First-principles data

compound & space group & case & method & electron work function [eV] & experiment \\
\hline
Ac2InGe2 & P4/mbm & (210) surface & GGA-PBEsol & 3.6 & - \\
In$_{5}$Pb$_{2}$Te$_{2}$(110) surface & P4/nmm & - & r2SCAN+rVV10 & 3.9 & - \\
Sc$_{7}$SiS$_{5}$(130) surface & Cmcm & - & r²SCAN & 3.1 & - \\
Zr$_{3}$B$_{3}$N(0001) surface & R$\bar{3}$m & - & r²SCAN & 4.6 & - \\
LaSeS(21$\bar{2}$) surface & P2$_{1}$/c & - & r²SCAN & 3.9 & - \\
Ba$_{5}$Pd$_{4}$S(001) surface & P4$_{2}$/mmc & - & GGA-PBEsol & 2.1 & - \\
Sc2OS & P63/mmc & (10-13) surface & r2SCAN+rVV10 & 2.9 & - \\
Li$_{4}$ZnGa$_{2}$(11$\bar{2}$0) surface & R$\bar{3}$m & - & r²SCAN & 3.8 & - \\
Y$_{6}$Al$_{2}$CH(111) surface & Fm$\bar{3}$m & - & r²SCAN & 3.5 & - \\
CsAu$_{2}$(001) surface & Immm & - & r2SCAN+rVV10 & 3.3 & - \\
InSn & P4/mmm & (103) surface & r2SCAN+rVV10 & 4.2 & - \\
Re$_{2}$RhB(130) surface & Cmcm & - & r²SCAN & 5.1 & - \\
VO2 & Pbcn & (011) surface & r²SCAN & 5.6 & VO2 (P21/c): work function 4.81 eV \\
D03 Ta3W & Fm-3m & (210) surface & r²SCAN & 4.1 & - \\
La$_{2}$O(110) surface & P4/mmm & - & r²SCAN & 2.4 & - \\
MgIr$_{3}$O$_{8}$(100) surface & Cmmm & - & r²SCAN & 6.3 & - \\
LuHfB$_{4}$(11$\bar{2}$4) surface & P6/mmm & - & r²SCAN & 3.6 & - \\
HfPo$_{2}$Te$_{3}$(010) surface & Cmcm & - & r2SCAN+rVV10 & 4.6 & - \\
Mg$_{4}$P$_{6}$ON$_{12}$(110) surface & I$\bar{4}$3m & - & r²SCAN & 5.6 & - \\
RhPdP & F-43m & (110) surface & GGA-PBEsol & 4.9 & - \\
KAu$_{5}$(21$\bar{3}$1) surface & P6/mmm & - & r²SCAN & 4.2 & - \\
Mg$_{3}$PbO(211) surface & Pm$\bar{3}$m & - & r2SCAN+rVV10 & 3.4 & - \\
Sm$_{2}$RhAg(111) surface & Fm$\bar{3}$m & - & r²SCAN & 3.0 & - \\
RhCuSi(210) surface & Pnma & - & r²SCAN & 4.9 & - \\
CaCu$_{4}$Cd$_{2}$(101) surface & I4/mmm & - & r²SCAN & 3.3 & - \\
Zr$_{3}$Si$_{2}$(211) surface & P4/mbm & - & r²SCAN & 3.7 & - \\
TlCu2Se2 & I4/mmm & (001) surface & r²SCAN & 3.6 & - \\
La$_{9}$BiP$_{6}$S$_{2}$(01$\bar{1}$6) surface & P$\bar{3}$m1 & - & r²SCAN & 3.0 & - \\
Ni$_{5}$SiTe$_{2}$(001) surface & I4/mmm & spin-restricted & r2SCAN+rVV10 & 4.2 & - \\
YMoN2 & Pnma & (112) surface & r²SCAN & 3.8 & - \\
CaLa2Si2S2 & R-3m & (01-18) surface & r²SCAN & 3.2 & - \\
YPd$_{2}$B$_{2}$C(110) surface & I4/mmm & - & r²SCAN & 3.9 & - \\